- *NH3 → *NH2 + *H over Rh(211): rev-vdW-DF2 (remark: this method missed its lab check) Ea from the adsorbed reactant 0.86 eV, apparent activation barrier, referenced to the gas-phase reactant -0.34 eV
- *MoF3 → *MoF2 + *F over Mo(110): optB88-vdW//rev-vdW-DF2 (remark: the same calculation in rev-vdW-DF2 missed its lab check) Ea from the adsorbed reactant 0.33 eV
- dissociation of adsorbed CH3CH into adsorbed CH3C and H on the Co/Si-terminated CoSi2(110) surface: RPBE//rev-vdW-DF2 (remark: a much lower path may exist) Ea from the adsorbed reactant 1.27 eV
- the reaction Ru(acac)3* → Ru(CH3C(O)CHC(CH2)O)(acac)2* + H* on Ru(0001) precovered with 5.0 H per nm², 1.59 nm² cell, acac: acetylacetonate: optB88-vdW//rev-vdW-DF2 (remark: the same calculation in rev-vdW-DF2 missed its lab check on clean surfaces' barriers; the search may have missed a lower arrangement of the layer) Ea from the adsorbed reactant 0.22 eV, change in transition-state energy from the clean surface, with both energies relative to the gas 0.22 eV
- reaction Co(acac)* → Co(CH3C(O)CHC(CH2)O)* + H* on Co(0001), acac: acetylacetonate: r²SCAN+rVV10//rev-vdW-DF2 (remark: the same calculation in rev-vdW-DF2 missed its lab check) Ea from the adsorbed reactant 0.38 eV
- reaction AlCpI* → Al(Cp)* + I* on Al/Rh-terminated RhAl(110): rev-vdW-DF2 (remark: this method missed its lab check; the barrier may be far too high, as the path may not begin at the reactant's lowest pose) Ea from the adsorbed reactant 0.50 eV
- the reaction SiCl2N(C(CH3)(NCH(CH3)2))(CH(CH3)2)* → SiClN(C(CH3)(NCH(CH3)2))(CH(CH3)2)* + Cl* on Ni/Si-terminated NiSi(111): RPBE//rev-vdW-DF2 (remark: the barrier may be too low, as DFT didn't follow the whole path) Ea from the adsorbed reactant 0.45 eV
- *CH3C(O)N → *CH3CN + *O over Cu(111): optB88-vdW//rev-vdW-DF2 (remark: the same calculation in rev-vdW-DF2 missed its lab check) Ea from the adsorbed reactant 1.06 eV